Calculated properties

When the reaction of adsorbed N<sub>2</sub>H<sub>4</sub> with adsorbed I to give adsorbed NH<sub>2</sub>NH and adsorbed HI on Mo(321) pre-covered with 5.4 I atoms per nm² (A = 1.11 nm²) is calculated with rev-vdW-DF2 (remark: this method missed its lab check on clean surfaces' barriers; the layer rearranges into a higher form than its reference, and a lower one may exist), the E<sub>a</sub> relative to separately adsorbed reactants is 1.41 eV and the transition-state energy relative to the separately adsorbed products is 0.35 eV.